| Formula | Symmetry | Method | Result |
|---|---|---|---|
| Fe4GaNb | F-43m | r2SCAN meta-GGA | 11 component of the elastic stiffness tensor in Voigt notation 249 GPa; 12 component of the elastic stiffness tensor in Voigt notation 114 GPa; 44 component of the elastic stiffness tensor in Voigt notation 104 GPa |
| NpSe3 | P21/m | r2SCAN+rVV10 | Np 6d partial density of states at the Fermi level per eV per Np atom 0.014; Np 5f partial density of states at the Fermi level per eV per Np atom 0.37; Se 4p partial density of states at the Fermi level per eV per Se atom 0.009 |
| CuZnSb | F-43m | r2SCAN meta-GGA | interband contribution to ε2 at 0.5 eV 8.1; interband contribution to ε2 at 0.75 eV 1.5; interband contribution to ε2 at 1 eV 10; interband contribution to ε2 at 1.25 eV 4.4; interband contribution to ε2 at 1.5 eV 11; interband contribution to ε2 at 2 eV 21 |
| CsF8In2Mo | P-1 | r2SCAN+U | electron effective mass at 10° from the normal to the ab plane 0.82 m0; electron effective mass me* at 7° from a 1.5 m0; effective mass of electrons (18° from the normal to the a–c plane) 2.7 m0 |